Computed values

| Crystal | System | Functional | Remark | Result |
|---|---|---|---|---|
| Ga on Si's site near the interface of Si3N4 on the polar faces of Al0.25Ga0.75N | 2.8 Å into the amorphous Si3N4 from interface 2, the N face, (000-1), of Al0.25Ga0.75N against Si3N4, at a site bonded to 4 N | TASK | one site in one model; a metastable level in HSE06; involves a charge at which the stack's own anions bond to each other; not converged with the cell's size; the same calculation in HSE06 missed its lab check | energy of the +1/0 transition level relative to the valence-band edge of Al0.25Ga0.75N 1.41 eV |
| a Ga vacancy near the interface of SiO2 on the polar faces of Al0.25Ga0.75N | 1.2 Å into the Al0.25Ga0.75N from interface 2, the N face, (000-1), of Al0.25Ga0.75N against SiO2, at a site bonded to 4 N | TASK | one site in one model; one charge is only metastable; the defect moves or rebonds away from this site; includes a wider rearrangement of the stack; not converged with the cell's size; the same calculation in HSE06 missed its lab check | energy of the +4/+3 transition level relative to the valence-band edge of Al0.25Ga0.75N -0.01 eV |
| O vacancy with added H near the Al2O3/Al0.25Ga0.75N(0001) interface | 0.8 Å deep in a-Al2O3 on Ga-face Al0.25Ga0.75N (0001), interface 1 | HISS | one site in one model; a metastable level in HSE06; the passivant doesn't stay bonded at the defect; the same calculation in HSE06 missed its lab check | energy of the +2/+1 transition level relative to the valence-band edge of Al0.25Ga0.75N 0.99 eV |